Calculated properties

Crystal	Space group	Case	Functional	Result
In2 P2 Sr1	P63/mmc	(10-10)-oriented surface	learned potential, on a structure that it relaxed and DFT didn't	machine-learning force field (MLFF) adsorption energy ΔE_ads of O at a geometry relaxed only with the MLFF 0.04 eV; machine-learning force field (MLFF) adsorption energy ΔE_ads of S at a geometry relaxed only with the MLFF -0.90 eV; MLIP-predicted adsorption energy difference (O minus S) at the MLIP-optimized geometry without DFT reoptimization 0.94 eV
Ag1 Pt3	R-3m	(0001)-oriented surface	learned potential, on a structure that it relaxed and DFT didn't	machine-learning force field (MLFF) adsorption energy ΔE_ads of O at a geometry relaxed only with the MLFF 2.64 eV; E_ads of CO (MLIP energy and geometry, no DFT relaxation) -0.14 eV; MLIP-predicted ΔE_O* − ΔE_CO* on a structure relaxed with the MLIP only 2.78 eV
MgHf6N3S6	P-31m	(0001) surface, slab: large	learned potential, on a structure that it relaxed and DFT didn't	machine-learning force field (MLFF) adsorption energy ΔE_ads of O at a geometry relaxed only with the MLFF 1.57 eV